clean (1-102) face of Al$_2$O$_3$ in the alpha phase, surface Al atom (bonded to 5 O, and to Cl of the adsorbate; 0.3 Å below the adsorbate-free surface's top heavy atom) beside intact adsorbed SiMe3Cl, surface concentration Γ = 0.82 nm⁻² by HSE06 ΔSCF on r2SCAN+rVV10 geometries (remark: its lab check passed, but had no case like this; its calibration, in a metal, may not carry over; at best metastable, as a reacted form is lower) -> binding energy E$_b$ of the aluminum 2p3/2 level with respect to the vacuum level of the surface without adsorbates (calibrated to one measured line) 79.32 eV
bare Al(111) surface, surface Al atom (bonded to 5 Al, and to C and Zn of the adsorbate; 0.6 Å above the adsorbate-free surface's top heavy atom) beside the adsorbed product of the step ZnEt* → Zn* + Et* (earlier: ZnEt2 dissociates at its bond to Et), surface concentration Γ = 0.91 nm⁻² by r2SCAN ΔSCF on r2SCAN+rVV10 geometries (remark: its lab check passed, but had no case like this; the product may have lower forms) -> Al 2p3/2 binding energy (referenced to the Fermi level, calibrated to one measured line) 72.48 eV, Al 2p3/2 binding energy shift relative to the substrate peak -0.17 eV, Al 2p3/2 CLS in the initial-state approximation, relative to the substrate peak -0.27 eV, final-state component of the Al 2p3/2 CLS (referenced to the substrate line) 0.10 eV